formula, space group, system, method, remark, result
AlAg (1 0 0) surface, No. 129, film 4.3 angstroms in thickness, HSE06 hybrid DFT, doubtful: it includes the strain energy of another functional's geometry, surface energy 1.02 J/m²
BiSb3Se4Te2, No. 8, "2D form, 1L", r2SCAN+D3(BJ)-ATM, -, energy of cleavage 0.25 J/m²
GaCs3P2, No. 14, "Cd atom occupying a Ga lattice site (site 1 of 2), 1 out of 8", r2SCAN meta-GGA, doubtful, ΔE_sub 1.38 eV
TaZr2S6, No. 12, "2D form, 1L", HSE06+D3(BJ), -, calculated band gap 0.00 eV